Calculations on the reaction [C8H17O3P]H* + RuO4 → [C8H17O3P]ORuO2(OH)* at a full inhibitor layer of octylphosphonic acid (bound by OctPO3H2 + OH* → PC8H18O3* + H2O; 4.1 per nm²), less one molecule per cell, on amorphous SiO<sub>2</sub> with 4.1 OH/nm² (1.45 nm² slab cell, gas phase at 10 Pa) with transition-state theory on HSE06-D3(BJ)//r2SCAN+rVV10 (remark: not checked against measurements; an unconfirmed saddle; one patch of a glass that a learned potential made; the reference layer relaxed to a lower form; the slab has a lower form; with estimated vibrations) yield a log10(r<sub>net</sub> / s⁻¹) per site at 150 °C, competing reactions neglected of -7.2, a log10(r<sub>net</sub> / s⁻¹) per site at 250 °C, competing reactions neglected of -5.7 and a log10(r<sub>net</sub> / s⁻¹) per site at 350 °C, competing reactions neglected of -4.7.